## zirconium platinum sulfide (ZrPtS4) (No. 10), -1.5% strain applied along the [010] axis
PET-MAD-S 1.6+D3(BJ) (machine-learned potential) results
E_strain: 2.189 meV per atom
uniaxial tensile stress (negative in compression): -2.258 GPa

## Pb4SeTe3 (No. 166), +1.2% biaxial strain parallel to (0001)
GFN1-xTB (tight binding) results
E_strain: 1.902 meV per atom
average in-plane normal stress (+ tensile, − compressive): 0.870 GPa